| compound | symmetry | system | theory | result |
|---|---|---|---|---|
| Hf4SnC2Se | P-6m2 | - | PBEsol | C33 295.5 GPa; C44 121.5 GPa; polycrystalline Poisson's ratio ν (Hill average) 0.227; longitudinal acoustic velocity (polycrystalline average) 4.980 km/s; isotropic aggregate V$_{S}$ 2.961 km/s; Debye temperature from elastic wave velocities 385.5 K |
| Pt$_{3}$SSe$_{3}$Te$_{2}$ | No. 156 | - | rVV10 | C33 36.59 GPa; C44 21.08 GPa; polycrystalline Poisson's ratio ν (Hill average) 0.278 |
| ZnCrNb$_{2}$ | No. 123 | - | HSE06 | C33 223.6 GPa; C44 52.53 GPa; polycrystalline Poisson's ratio ν (Hill average) 0.339; longitudinal acoustic velocity (polycrystalline average) 5.695 km/s; isotropic aggregate V$_{S}$ 2.810 km/s; Debye temperature from elastic wave velocities 377.7 K |
| BaAuIn2Si | I4mm | - | PBEsol | C33 103.5 GPa; C44 38.90 GPa; Drude plasma energy ħω_p averaged over directions 4.268 eV; basal-plane Drude plasma energy ħω_p 4.848 eV; c-axis unscreened plasma energy 2.762 eV; orientationally averaged ρλ figure of merit 20.51 10⁻¹⁶ Ω m² |
| SnInMg$_{2}$Sr | No. 107 | - | PBEsol | C33 88.09 GPa; C44 31.41 GPa; Drude plasma energy ħω_p averaged over directions 4.067 eV; basal-plane Drude plasma energy ħω_p 4.566 eV; c-axis unscreened plasma energy 2.816 eV; orientationally averaged ρλ figure of merit 24.82 10⁻¹⁶ Ω m² |
| Ru$_{6}$WTa | No. 123 | - | PBEsol | C33 472.4 GPa; C44 213.3 GPa; polycrystalline Poisson's ratio ν (Hill average) 0.280; longitudinal acoustic velocity (polycrystalline average) 6.164 km/s; isotropic aggregate V$_{S}$ 3.410 km/s; Debye temperature from elastic wave velocities 468.1 K |
| Al$_{2}$AgAsSe$_{2}$ | No. 119 | - | BEEF-vdW | C33 76.44 GPa; C44 20.46 GPa; polycrystalline Poisson's ratio ν (Hill average) 0.328; longitudinal acoustic velocity (polycrystalline average) 4.311 km/s; isotropic aggregate V$_{S}$ 2.183 km/s; Debye temperature from elastic wave velocities 248.5 K |
| Mo$_{4}$HfTa | No. 164 | - | PBEsol | C33 276.1 GPa; C44 90.98 GPa; Drude plasma energy ħω_p averaged over directions 6.704 eV; basal-plane Drude plasma energy ħω_p 6.673 eV; c-axis unscreened plasma energy 6.766 eV; orientationally averaged ρλ figure of merit 7.568 10⁻¹⁶ Ω m² |
| NiHfGe$_{2}$ | No. 129 | - | PBEsol | C33 201.1 GPa; C44 97.83 GPa; polycrystalline Poisson's ratio ν (Hill average) 0.268; longitudinal acoustic velocity (polycrystalline average) 4.836 km/s; isotropic aggregate V$_{S}$ 2.722 km/s; Debye temperature from elastic wave velocities 361.7 K |
| K3H2F | P-3m1 | - | vdW-DF-cx | C33 33.30 GPa; C44 15.10 GPa; polycrystalline Poisson's ratio ν (Hill average) 0.206; longitudinal acoustic velocity (polycrystalline average) 4.491 km/s; isotropic aggregate V$_{S}$ 2.732 km/s; Debye temperature from elastic wave velocities 324.2 K |
| ordered Mg$_{0.4}$Zn$_{0.6}$S$_{0.8}$Se$_{0.2}$ | No. 119 | - | HSE06 | C33 89.93 GPa; C44 33.82 GPa; polycrystalline Poisson's ratio ν (Hill average) 0.323; longitudinal acoustic velocity (polycrystalline average) 5.388 km/s; isotropic aggregate V$_{S}$ 2.753 km/s; Debye temperature from elastic wave velocities 329.4 K |
| Ga$_{2}$Zn$_{2}$YSr | No. 164 | - | PBEsol | C33 77.13 GPa; C44 32.23 GPa; Drude plasma energy ħω_p averaged over directions 3.859 eV; basal-plane Drude plasma energy ħω_p 4.122 eV; c-axis unscreened plasma energy 3.269 eV; orientationally averaged ρλ figure of merit 19.46 10⁻¹⁶ Ω m² |
| CdLiSBr | No. 156 | - | LDA | C33 46.14 GPa; C44 9.24 GPa; polycrystalline Poisson's ratio ν (Hill average) 0.375; longitudinal acoustic velocity (polycrystalline average) 3.724 km/s; isotropic aggregate V$_{S}$ 1.666 km/s; Debye temperature from elastic wave velocities 194.2 K |
| InKO$_{2}$ | No. 194 | - | LDA | C33 180.5 GPa; C44 43.39 GPa; polycrystalline Poisson's ratio ν (Hill average) 0.282; longitudinal acoustic velocity (polycrystalline average) 5.682 km/s; isotropic aggregate V$_{S}$ 3.132 km/s; Debye temperature from elastic wave velocities 433.2 K |
| V2Ru | P-3m1 | - | PBEsol | C33 383.3 GPa; C44 137.5 GPa; Drude plasma energy ħω_p averaged over directions 4.875 eV; basal-plane Drude plasma energy ħω_p 4.717 eV; c-axis unscreened plasma energy 5.177 eV; orientationally averaged ρλ figure of merit 10.69 10⁻¹⁶ Ω m² |
| Mg$_{3}$BN$_{3}$ (magnesium boron nitride) | No. 123 | at a pressure of 10 GPa | LDA | C33 341.0 GPa; C44 3.14 GPa; polycrystalline Poisson's ratio ν (Hill average) 0.386 |
| Pd$_{2}$SrP$_{4}$ | No. 139 | - | PBEsol | C33 153.6 GPa; C44 27.80 GPa; polycrystalline Poisson's ratio ν (Hill average) 0.348; longitudinal acoustic velocity (polycrystalline average) 5.363 km/s; isotropic aggregate V$_{S}$ 2.586 km/s; Debye temperature from elastic wave velocities 324.6 K |
| Cu$_{3}$Sr$_{2}$Ge | No. 166 | - | r²SCAN | C33 86.44 GPa; C44 21.49 GPa; polycrystalline Poisson's ratio ν (Hill average) 0.310; longitudinal acoustic velocity (polycrystalline average) 3.901 km/s; isotropic aggregate V$_{S}$ 2.046 km/s; Debye temperature from elastic wave velocities 252.0 K |
| Sn$_{4}$Au$_{2}$Pd | No. 166 | - | PBEsol | C33 131.6 GPa; C44 18.39 GPa; polycrystalline Poisson's ratio ν (Hill average) 0.397; longitudinal acoustic velocity (polycrystalline average) 3.360 km/s; isotropic aggregate V$_{S}$ 1.388 km/s; Debye temperature from elastic wave velocities 165.4 K |
| BaN2Ti | P4/nmm, No. 129 | - | r²SCAN | C33 137.0 GPa; C44 36.05 GPa; polycrystalline Poisson's ratio ν (Hill average) 0.307; longitudinal acoustic velocity (polycrystalline average) 5.670 km/s; isotropic aggregate V$_{S}$ 2.990 km/s; Debye temperature from elastic wave velocities 395.1 K |
| ordered Hf$_{0.5}$Ti$_{0.5}$GeC$_{2}$ | No. 156 | - | PBEsol | C33 326.7 GPa; C44 18.44 GPa; polycrystalline Poisson's ratio ν (Hill average) 0.358 |
| Pd$_{2}$LaBaSb$_{2}$ | No. 164 | - | HSE06 | C33 88.43 GPa; C44 27.88 GPa; polycrystalline Poisson's ratio ν (Hill average) 0.318; longitudinal acoustic velocity (polycrystalline average) 3.770 km/s; isotropic aggregate V$_{S}$ 1.947 km/s; Debye temperature from elastic wave velocities 214.3 K |
| GaGeSb | No. 164 | - | PBEsol | C33 108.9 GPa; C44 29.25 GPa; polycrystalline Poisson's ratio ν (Hill average) 0.259; hardness (Vickers, empirical estimate) 4.706 GPa; longitudinal acoustic velocity (polycrystalline average) 4.191 km/s; isotropic aggregate V$_{S}$ 2.389 km/s |
| Y3NiAl5 | P-62m | - | PBEsol | C33 140.2 GPa; C44 89.60 GPa; polycrystalline Poisson's ratio ν (Hill average) 0.208; longitudinal acoustic velocity (polycrystalline average) 6.295 km/s; isotropic aggregate V$_{S}$ 3.823 km/s; Debye temperature from elastic wave velocities 466.5 K |